DFT results

| Compound | Symmetry | Theory | Remark | Maximum local magnetic moment [μB] | Spontaneous magnetization [T] | Modulus of the electron spin polarization P(EF) [%] | Energy of the lowest non-ferromagnetic order relative to the ferromagnetic state [meV per magnetic atom] |
|---|---|---|---|---|---|---|---|
| Mn3RhAs4 | P2/m | r2SCAN | - | 3.90 | 0.99 | 43 | 16 |
| Fe5Ni2 | I4/mmm | r2SCAN | the magnetic order is undecided | 2.97 | 2.19 | 67 | 3 |